DFT results

Q: What does HSE06 give for free carriers (electrons) in trigonal Er2O2S (space group P-3m1)?
A: The S at carrier concentration 1e+18 cm⁻³ and T = 300 K is -504 μV K⁻¹, the S at carrier concentration 1e+19 cm⁻³ and T = 300 K is -309 μV K⁻¹, the S at carrier concentration 1e+20 cm⁻³ and T = 300 K is -138 μV K⁻¹ and the S at carrier concentration 1e+21 cm⁻³ and T = 300 K is -39 μV K⁻¹.

Task: estimate the r2SCAN with spin–orbit coupling result for p-type conduction in tetragonal AgCuCdSiS4 (space group I-4) (remark: The undoped crystal's own electrons and holes change the coefficient by 10 μV/K or more up to 10¹⁸ per cm³ at 900 K, and the second set's often at heavier doping and lower temperature too. Those values hang on the gap, and on giving electrons and holes the same relaxation time. r2SCAN usually makes a gap too narrow. HSE06 gives these bands a gap of 2.10 eV).
Answer: S at carrier concentration 1e+18 cm⁻³ and T = 300 K 625 μV K⁻¹, S at carrier concentration 1e+19 cm⁻³ and T = 300 K 430 μV K⁻¹, S at carrier concentration 1e+20 cm⁻³ and T = 300 K 254 μV K⁻¹ and S at carrier concentration 1e+21 cm⁻³ and T = 300 K 117 μV K⁻¹

Task: estimate the HSE06 with spin–orbit coupling result for holes in Y3BiO7 (space group P-1).
Answer: S at carrier concentration 1e+18 cm⁻³ and T = 300 K 678 μV K⁻¹, S at carrier concentration 1e+19 cm⁻³ and T = 300 K 480 μV K⁻¹, S at carrier concentration 1e+20 cm⁻³ and T = 300 K 286 μV K⁻¹ and S at carrier concentration 1e+21 cm⁻³ and T = 300 K 120 μV K⁻¹

Q: What does HSE06 with spin–orbit coupling give for electrons in HfSnS3 (space group Pnma)?
A: The S at carrier concentration 1e+18 cm⁻³ and T = 300 K is -562 μV K⁻¹, the S at carrier concentration 1e+19 cm⁻³ and T = 300 K is -365 μV K⁻¹, the S at carrier concentration 1e+20 cm⁻³ and T = 300 K is -180 μV K⁻¹ and the S at carrier concentration 1e+21 cm⁻³ and T = 300 K is -37 μV K⁻¹.

Task: estimate the HSE06 with spin–orbit coupling result for free carriers (electrons) in trigonal In2S (space group P31m).
Answer: S at carrier concentration 1e+18 cm⁻³ and T = 300 K 62 μV K⁻¹, S at carrier concentration 1e+19 cm⁻³ and T = 300 K 62 μV K⁻¹, S at carrier concentration 1e+20 cm⁻³ and T = 300 K 48 μV K⁻¹ and S at carrier concentration 1e+21 cm⁻³ and T = 300 K -38 μV K⁻¹

Task: estimate the r2SCAN with spin–orbit coupling result for holes in LaO(NO3) (space group Pcca).
Answer: S at carrier concentration 1e+18 cm⁻³ and T = 300 K 679 μV K⁻¹, S at carrier concentration 1e+19 cm⁻³ and T = 300 K 481 μV K⁻¹, S at carrier concentration 1e+20 cm⁻³ and T = 300 K 285 μV K⁻¹ and S at carrier concentration 1e+21 cm⁻³ and T = 300 K 114 μV K⁻¹

Task: estimate the HSE06 with spin–orbit coupling result for free carriers (electrons) in monoclinic C2H4AgN5O5 (space group Cc) (remark: The electrons are so heavy that they may hop rather than move in bands, which the calculation assumes).
Answer: S at carrier concentration 1e+18 cm⁻³ and T = 300 K -769 μV K⁻¹, S at carrier concentration 1e+19 cm⁻³ and T = 300 K -570 μV K⁻¹, S at carrier concentration 1e+20 cm⁻³ and T = 300 K -372 μV K⁻¹ and S at carrier concentration 1e+21 cm⁻³ and T = 300 K -172 μV K⁻¹

Q: What does HSE06 with spin–orbit coupling give for holes in Ca4MgS5 (space group Immm)?
A: The S at carrier concentration 1e+18 cm⁻³ and T = 300 K is 512 μV K⁻¹, the S at carrier concentration 1e+19 cm⁻³ and T = 300 K is 319 μV K⁻¹, the S at carrier concentration 1e+20 cm⁻³ and T = 300 K is 154 μV K⁻¹ and the S at carrier concentration 1e+21 cm⁻³ and T = 300 K is 53 μV K⁻¹.

Task: estimate the r2SCAN with spin–orbit coupling result for free carriers (electrons) in orthorhombic Rb2TeSe2 (space group Cmc21) (remark: The undoped crystal's own electrons and holes change the coefficient by 10 μV/K or more up to 10¹⁸ per cm³ at 900 K, and the second set's often at heavier doping and lower temperature too. Those values hang on the gap, and on giving electrons and holes the same relaxation time. r2SCAN usually makes a gap too narrow. HSE06 gives these bands a gap of 1.41 eV).
Answer: S at carrier concentration 1e+18 cm⁻³ and T = 300 K -521 μV K⁻¹, S at carrier concentration 1e+19 cm⁻³ and T = 300 K -323 μV K⁻¹, S at carrier concentration 1e+20 cm⁻³ and T = 300 K -134 μV K⁻¹ and S at carrier concentration 1e+21 cm⁻³ and T = 300 K -23 μV K⁻¹

Task: estimate the r2SCAN with spin–orbit coupling result for p-type conduction in orthorhombic NaB3H8 (space group Pmn21).
Answer: S at carrier concentration 1e+18 cm⁻³ and T = 300 K 698 μV K⁻¹, S at carrier concentration 1e+19 cm⁻³ and T = 300 K 500 μV K⁻¹, S at carrier concentration 1e+20 cm⁻³ and T = 300 K 302 μV K⁻¹ and S at carrier concentration 1e+21 cm⁻³ and T = 300 K 114 μV K⁻¹

Q: What does r2SCAN with spin–orbit coupling give for p-type conduction in rhombohedral CuPO3 (space group R-3) (remark: The holes are so heavy that they may hop rather than move in bands, which the calculation assumes)?
A: The S at carrier concentration 1e+18 cm⁻³ and T = 300 K is 836 μV K⁻¹, the S at carrier concentration 1e+19 cm⁻³ and T = 300 K is 638 μV K⁻¹, the S at carrier concentration 1e+20 cm⁻³ and T = 300 K is 439 μV K⁻¹ and the S at carrier concentration 1e+21 cm⁻³ and T = 300 K is 236 μV K⁻¹.

Q: What does r2SCAN with spin–orbit coupling give for p-type conduction in cubic TlPd3O4 (space group Fm-3m) (remark: The undoped crystal's own electrons and holes change the coefficient by 10 μV/K or more up to 10¹⁸ per cm³ at 900 K, and the second set's often at heavier doping and lower temperature too. Those values hang on the gap, and on giving electrons and holes the same relaxation time. r2SCAN usually makes a gap too narrow. HSE06 gives these bands a gap of 1.96 eV)?
A: The S at carrier concentration 1e+18 cm⁻³ and T = 300 K is 609 μV K⁻¹, the S at carrier concentration 1e+19 cm⁻³ and T = 300 K is 411 μV K⁻¹, the S at carrier concentration 1e+20 cm⁻³ and T = 300 K is 221 μV K⁻¹ and the S at carrier concentration 1e+21 cm⁻³ and T = 300 K is 77 μV K⁻¹.

Q: What does r2SCAN with spin–orbit coupling give for free carriers (electrons) in half-Heusler HoNiSb (remark: The undoped crystal's own electrons and holes change the coefficient by 10 μV/K or more up to 10¹⁹ per cm³ at 600 K and up to 10²⁰ at 900 K, and the second set's often at heavier doping and lower temperature too. Those values, of which some even have their sign reversed, hang on the gap, and on giving electrons and holes the same relaxation time. In the DFT code and without spin-orbit coupling, HSE06 gives these bands a gap of 0.44 eV)?
A: The S at carrier concentration 1e+18 cm⁻³ and T = 300 K is -609 μV K⁻¹, the S at carrier concentration 1e+19 cm⁻³ and T = 300 K is -413 μV K⁻¹, the S at carrier concentration 1e+20 cm⁻³ and T = 300 K is -218 μV K⁻¹ and the S at carrier concentration 1e+21 cm⁻³ and T = 300 K is -61 μV K⁻¹.

Task: estimate the HSE06 with spin–orbit coupling result for free carriers (electrons) in tetragonal Ta2Rh2InSb (space group I-42d).
Answer: S at carrier concentration 1e+18 cm⁻³ and T = 300 K -472 μV K⁻¹, S at carrier concentration 1e+19 cm⁻³ and T = 300 K -282 μV K⁻¹, S at carrier concentration 1e+20 cm⁻³ and T = 300 K -123 μV K⁻¹ and S at carrier concentration 1e+21 cm⁻³ and T = 300 K -35 μV K⁻¹

Task: estimate the HSE06 with spin–orbit coupling result for free carriers (electrons) in tetragonal Ba2WS5 (space group I4mm).
Answer: S at carrier concentration 1e+18 cm⁻³ and T = 300 K -500 μV K⁻¹, S at carrier concentration 1e+19 cm⁻³ and T = 300 K -304 μV K⁻¹, S at carrier concentration 1e+20 cm⁻³ and T = 300 K -129 μV K⁻¹ and S at carrier concentration 1e+21 cm⁻³ and T = 300 K -37 μV K⁻¹

Task: estimate the r2SCAN with spin–orbit coupling result for free carriers (electrons) in monoclinic Sr2TiO4 (space group P21/c).
Answer: S at carrier concentration 1e+18 cm⁻³ and T = 300 K -549 μV K⁻¹, S at carrier concentration 1e+19 cm⁻³ and T = 300 K -356 μV K⁻¹, S at carrier concentration 1e+20 cm⁻³ and T = 300 K -197 μV K⁻¹ and S at carrier concentration 1e+21 cm⁻³ and T = 300 K -107 μV K⁻¹

Task: estimate the HSE06 with spin–orbit coupling result for p-type conduction in monoclinic LaSc3S6 (space group P21/m).
Answer: S at carrier concentration 1e+18 cm⁻³ and T = 300 K 443 μV K⁻¹, S at carrier concentration 1e+19 cm⁻³ and T = 300 K 250 μV K⁻¹, S at carrier concentration 1e+20 cm⁻³ and T = 300 K 91 μV K⁻¹ and S at carrier concentration 1e+21 cm⁻³ and T = 300 K 6 μV K⁻¹

Q: What does r2SCAN with spin–orbit coupling give for free carriers (electrons) in orthorhombic Cs2PdSb2 (space group Cmcm) (remark: The undoped crystal's own electrons and holes change the coefficient by 10 μV/K or more up to 10¹⁹ per cm³ at 900 K, and the second set's often at heavier doping and lower temperature too. Those values hang on the gap, and on giving electrons and holes the same relaxation time. HSE06 gives these bands a gap of 1.23 eV)?
A: The S at carrier concentration 1e+18 cm⁻³ and T = 300 K is -574 μV K⁻¹, the S at carrier concentration 1e+19 cm⁻³ and T = 300 K is -378 μV K⁻¹, the S at carrier concentration 1e+20 cm⁻³ and T = 300 K is -193 μV K⁻¹ and the S at carrier concentration 1e+21 cm⁻³ and T = 300 K is -57 μV K⁻¹.

Task: estimate the r2SCAN with spin–orbit coupling result for p-type conduction in orthorhombic BaAu2GeTe4 (space group I222) (remark: The undoped crystal's own electrons and holes change the coefficient by 10 μV/K or more up to 10¹⁹ per cm³ at 300 K, up to 10²⁰ at 600 K and up to 10²⁰ at 900 K, and the second set's often at heavier doping and lower temperature too. Those values hang on the overlap, and on giving electrons and holes the same relaxation time. r2SCAN can close a real gap. HSE06 gives these bands a gap of 0.11 eV).
Answer: S at carrier concentration 1e+18 cm⁻³ and T = 300 K 7 μV K⁻¹, S at carrier concentration 1e+19 cm⁻³ and T = 300 K 26 μV K⁻¹, S at carrier concentration 1e+20 cm⁻³ and T = 300 K 72 μV K⁻¹ and S at carrier concentration 1e+21 cm⁻³ and T = 300 K 15 μV K⁻¹

Task: estimate the HSE06 with spin–orbit coupling result for p-type conduction in triclinic CaBi2B4O10 (space group P-1).
Answer: S at carrier concentration 1e+18 cm⁻³ and T = 300 K 698 μV K⁻¹, S at carrier concentration 1e+19 cm⁻³ and T = 300 K 500 μV K⁻¹, S at carrier concentration 1e+20 cm⁻³ and T = 300 K 302 μV K⁻¹ and S at carrier concentration 1e+21 cm⁻³ and T = 300 K 105 μV K⁻¹

Task: estimate the HSE06 with spin–orbit coupling result for holes in Na5NpO6 (space group C2/m) (remark: The holes are so heavy that they may hop rather than move in bands, which the calculation assumes).
Answer: S at carrier concentration 1e+18 cm⁻³ and T = 300 K 819 μV K⁻¹, S at carrier concentration 1e+19 cm⁻³ and T = 300 K 621 μV K⁻¹, S at carrier concentration 1e+20 cm⁻³ and T = 300 K 422 μV K⁻¹ and S at carrier concentration 1e+21 cm⁻³ and T = 300 K 222 μV K⁻¹

Task: estimate the HSE06 with spin–orbit coupling result for electrons in Zn2TeSe (space group R3m).
Answer: S at carrier concentration 1e+18 cm⁻³ and T = 300 K -246 μV K⁻¹, S at carrier concentration 1e+19 cm⁻³ and T = 300 K -89 μV K⁻¹ and S at carrier concentration 1e+20 cm⁻³ and T = 300 K -25 μV K⁻¹

Q: What does HSE06 with spin–orbit coupling give for holes in CdAl4As4Se (space group R3m)?
A: The S at carrier concentration 1e+18 cm⁻³ and T = 300 K is 440 μV K⁻¹, the S at carrier concentration 1e+19 cm⁻³ and T = 300 K is 254 μV K⁻¹, the S at carrier concentration 1e+20 cm⁻³ and T = 300 K is 116 μV K⁻¹ and the S at carrier concentration 1e+21 cm⁻³ and T = 300 K is 50 μV K⁻¹.

Q: What does r2SCAN with spin–orbit coupling give for electrons in HfGe2F8 (space group C2/m)?
A: The S at carrier concentration 1e+18 cm⁻³ and T = 300 K is -649 μV K⁻¹, the S at carrier concentration 1e+19 cm⁻³ and T = 300 K is -451 μV K⁻¹, the S at carrier concentration 1e+20 cm⁻³ and T = 300 K is -256 μV K⁻¹ and the S at carrier concentration 1e+21 cm⁻³ and T = 300 K is -78 μV K⁻¹.